DFT results

| Compound | Space group | System | Theory | Remark | Result |
|---|---|---|---|---|---|
| Si (elemental silicon) | #227 | interstitial Ni at the 90° Shockley partial, Burgers vector 1/6⟨112⟩, line along ⟨110⟩, glide plane (111), core structure: glide set, with the single-period reconstruction, one defect per 15.4 Å of line | DFT (r2SCAN) | - | distance from Ni to its nearest atom (at the core, charge 0) 2.22 Å; Löwdin charge of Ni (at the core, charge 0) 0.51 e; distance of its best site from the core's centre (charge 0) 2.2 Å; excess Voronoi volume of its best site in the clean core (charge 0) 2.7 % |
| initially bare α-quartz SiO2(0001), closed by siloxane bridges, after adsorbing 2.8 HBr per nm² | - | 1.44 nm² cell | rev-vdW-DF2//r2SCAN+rVV10 | a rebuilt layer, which a real surface needn't reach | shift of the vacuum level from the unmodified surface (against the potential deep in the slab) -0.35 eV |